According to HSE06 hybrid DFT, a (10-10) slab of PdCo (approximately 9 Å thick, {211} in cubic notation, with platinum replacing the outermost palladium) has a work function of 4.82 eV.

According to v2-sregTM, orthorhombic NbZr2Hf2N5 in Imm2, No. 44 has a density of states within about 0.2 eV of the Fermi level of 0.364 states/eV per atom.

At the HSEsol level, a neutral O interstitial in ScHfPt in Pnma (24-atom cell) shows a density of states within about 0.4 eV of the Fermi level of 0.431 states/eV per atom.

According to r2SCAN+D3(BJ), neutral Ta on the Sn site (site 1 of 2) in trigonal Sn3TaS8 in P-3m1, No. 164 (36-atom supercell, referenced to the pure elements) has a formation energy of -1.61 eV.